According to ωB97M-V/C-PCM//B3LYP-D4, Ge–S bond oxidation in GeH2(OH)-SGeH3 (GeS2 cluster model) by aqueous H2O2 (3 additional explicit water molecules, 1 M etchant, stepwise oxidation, alternative to the lowest pathway found) (remark: this method missed its lab check; probably too high, as this functional overestimates saddles with a long O-O bond) has a Gibbs energy barrier at 25 °C (largest rise from the reactants or any minimum reached first) of 150.0 kJ/mol.

According to LC-ωPBE-D3(BJ)/SMD//B3LYP-D4, F⁻-mediated scission of the Si-Si σ bond in SiH3-SiH3 in water (cluster model of silicon) (explicit solvation by 4 further H2O, 1 mol dm⁻³ etchant, by an associative mechanism) (remark: this method missed its lab check; rough, as its top isn't a saddle) has a Gibbs energy barrier at 25 °C (largest rise from the reactants or any minimum reached first) of 104.7 kJ/mol and a log10 of the Eyring rate per bond in s⁻¹ (25 °C, 1 mol/L of etchant) of -5.5.

According to ωB97M-V/C-PCM//B3LYP-D4, the aqueous cleavage of the Si-O bond of Si-OH at a bridgehead of the cage Si(OSiH2O)3SiH (a cluster model of SiO2) by OH⁻ (explicit solvation by 3 further H2O, 1 mol dm⁻³ etchant, by an associative mechanism) (remark: this method missed its lab check) has a Gibbs energy barrier at 25 °C (largest rise from the reactants or any minimum reached first) of 67.0 kJ/mol and a log10 of the Eyring rate per bond in s⁻¹ (25 °C, 1 mol/L of etchant) of 1.1.

At the LC-ωPBE-D3(BJ)/SMD//B3LYP-D4 level, the Sn–N hydrolysis step in wet etching of surface-oxidized tin nitride by aqueous acid (H3O⁺ on the Sn(OH)3-NHSn(OH)3 cluster) (hydrolysis reaction, 3 additional explicit waters, etchant concentration 1 mol/L) (remark: this method missed its lab check; rough, as its top isn't a saddle; the metal has fewer neighbors than in many solids, so may react far more easily than its film; the metal may hold too few waters; ωB97M-V's barriers on metals are below measured ones; forms with a further bridge, which can be much lower, were left out) shows a Gibbs energy barrier at 25 °C (largest rise from the reactants or any minimum reached first) of 66.7 kJ/mol and a log10 of the Eyring rate per bond in s⁻¹ (25 °C, 1 mol/L of etchant) of 1.1.

At the PBE0-D3(BJ)/SMD//B3LYP-D4 level, hydrolytic cleavage of the silicon–germanium bond of the SiGe model compound Si(OH)2F-GeH3 by H2O in an aqueous medium (associative mechanism, in pure water, 3 extra water molecules treated explicitly) (remark: this method missed its lab check; ωB97M-V's barriers for Ge and SiGe are far above those from measured etch rates) shows a Gibbs energy barrier at 25 °C (largest rise from the reactants or any minimum reached first) of 68.4 kJ/mol and a log10 of the Eyring rate per bond in s⁻¹ (25 °C, in pure water) of 0.8.

At the PBE0-D3(BJ)/SMD//B3LYP-D4 level, the aqueous cleavage of the Si-O bond of Si-OH at a corner of the cage Si4O6, whose other corners bear H (a cluster model of SiO2) by F⁻ (3 further explicit waters, etchant at 1 mol/L, an alternative to the lowest path found, associative path) (remark: this method missed its lab check) shows a Gibbs energy barrier at 25 °C (largest rise from the reactants or any minimum reached first) of 115.8 kJ/mol.

At the ωB97M-V/SMD//B3LYP-D4 level, aqueous-phase rupture of the Mo–O linkage in MoO2(OH)-OMoO2OH, a cluster mimicking MoO3, by a pair of HF molecules (1 M pre-complexed etchant, +3 explicit H2O, new metal-ligand bond forms first) (remark: this method missed its lab check; a lower path may exist; the metal has fewer neighbors than in many solids, so may react far more easily than its film; the metal may hold too few waters; ωB97M-V's barriers on metals are below measured ones; forms with a further bridge, which can be much lower, were left out) shows a Gibbs energy barrier at 25 °C (largest rise from the reactants or any minimum reached first) of 21.6 kJ/mol and a log10 of the Eyring rate per bond in s⁻¹ (25 °C, 1 mol/L of preassociated etchant) of 9.0.

According to r2SCAN-D4/SMD//B3LYP-D4, the aqueous cleavage of the Si-O bond of Si(OH)-O at a corner of the cube Si8O12, whose other corners bear H (a cluster model of SiO2) by HF2⁻ (explicit solvation by 3 further H2O, 1 mol dm⁻³ etchant, by an associative mechanism) (remark: this method missed its lab check) has a Gibbs energy barrier at 25 °C (largest rise from the reactants or any minimum reached first) of 47.6 kJ/mol and a log10 of the Eyring rate per bond in s⁻¹ (25 °C, 1 mol/L of etchant) of 4.4.

At the ωB97M-V/SMD//B3LYP-D4 level, the aqueous cleavage of the Si-O bond of Si(OSi(OH)3)(OH)2-OSi(OH)3 (a cluster model of SiO2) by water (helped by H3PO4) (explicit solvation by 3 further H2O, 1 mol dm⁻³ etchant, by an associative mechanism) (remark: this method missed its lab check) shows a Gibbs energy barrier at 25 °C (largest rise from the reactants or any minimum reached first) of 79.0 kJ/mol, a log10 of the Eyring rate per bond in s⁻¹ (25 °C, 1 mol/L of etchant) of -1.0 and a log10 of the second-order Eyring rate constant per bond in L mol⁻¹ s⁻¹ (25 °C, dilute limit) of -1.0.

At the LC-ωPBE-D3(BJ)/SMD//B3LYP-D4 level, the aqueous oxidation of the Ge-Ge bond of Ge(OH)2-Ge on an edge of a ten-atom cage cut from germanium and capped with H, as on a (100) face (a cluster model of germanium) by H2O2 (3 additional explicit water molecules, 1 M etchant, stepwise oxidation, alternative to the lowest pathway found) (remark: this method missed its lab check; ωB97M-V's barriers for Ge and SiGe are far above those from measured etch rates) shows a Gibbs energy barrier at 25 °C (largest rise from the reactants or any minimum reached first) of 168.6 kJ/mol.

At the r2SCAN-D4/SMD//B3LYP-D4 level, aqueous-phase scission of the yttrium–oxygen bond in Y(OH)2(H2O)-OY(OH)2(H2O) (a molecular model for Y2O3) by H2O2 (whose oxygen–oxygen bond stays intact) (extra explicit H2O: 3, etchant: 1 mol/L, path: alternative to lowest found, mechanism: metal binds incoming group first) (remark: this method missed its lab check; the metal has fewer neighbors than in many solids, so may react far more easily than its film; the metal may hold too few waters; ωB97M-V's barriers on metals are below measured ones; forms with a further bridge, which can be much lower, were left out) shows a Gibbs energy barrier at 25 °C (largest rise from the reactants or any minimum reached first) of 42.7 kJ/mol.

At the ωB97M-V/SMD//B3LYP-D4 level, the oxidation of the Ge-Ge bond in the Ge(GeH3)(SiH3)(OH)-GeH3 cluster (a model for SiGe) by CH3C(O)OOH in aqueous medium (concerted oxidation with 3 additional explicit waters, etchant concentration 1 mol L⁻¹) (remark: this method missed its lab check; ωB97M-V's barriers for Ge and SiGe are far above those from measured etch rates) shows a Gibbs energy barrier at 25 °C (largest rise from the reactants or any minimum reached first) of 119.6 kJ/mol, a log10 of the Eyring rate per bond in s⁻¹ (25 °C, 1 mol/L of etchant) of -8.2 and a log10 of the second-order Eyring rate constant per bond in L mol⁻¹ s⁻¹ (25 °C, dilute limit) of -8.2.